## ordered SnSSe₀.₅Te₀.₅ (Pm, no. 6)
PET-MAD-S 1.6 (machine-learned potential) results
remark: doubtful: it includes the strain energy of another functional's geometry
E_form: -0.3 eV atom⁻¹

## Sc3MnAl3Si2 (P-62m)
HSE06 results
remark: not the ground state; doubtful: it includes the strain energy of another functional's geometry
E_form: -0.6 eV atom⁻¹

## Rb₂Li₂SiO₄ (P1̄, no. 2)
r2SCAN results
E_form: -2.4 eV atom⁻¹

## Nb₃SiN (Cmcm, no. 63)
optB88-vdW results
remark: doubtful: it includes the strain energy of another functional's geometry
E_form: -0.8 eV atom⁻¹